With GFN1-xTB (tight binding), we obtain for Ge3Si6C (space group Cm, monoclinic) (uniaxial strain ε = +1.5% along [001]) an energy difference ΔE with respect to the unstrained lattice of 2.060 meV/atom and a σ_uniaxial (tensile > 0) of 2.147 GPa.

Calculations on MoTiSe2Te2 (space group P2/m, monoclinic) (at the lattice parameters of HfTiSe2Te2) with HSE06 yield a maximum local spin moment of 2.134 μB.

Calculations on NbRu2Al (space group Fm-3m) (+1.6% uniaxial strain along [001]) with optB86b-vdW (remark: without LO-TO splitting) yield a top zone-centre optical mode of 302 cm^-1.

Calculations on MoRu2Co (space group P4/mmm) with PET-OMat-S (machine-learned potential) yield a stiffness matrix element C44 of 186.4 GPa, a polycrystalline Poisson's ratio ν (Hill average) of 0.274, a longitudinal wave velocity of the polycrystalline aggregate of 6.357 km s⁻¹, a transverse sound velocity vt of the polycrystalline aggregate of 3.545 km s⁻¹ and a Debye temperature from elastic constants of 495.1 K.